Simulation summary

r²SCAN+rVV10 shifted to the HSE06 gap predicts that Sm2NdCs3Te6 (space group C2/m) (remark: 4f levels left out) has a computed onset above band gap of 0.76 eV, an onset of direct absorption at 10 per μm of 2.73 eV, a direct absorption at 589 nm of 0.00 per μm and an efficiency of an ideal solar cell 0.5 μm thick by direct absorption of 6.8 %.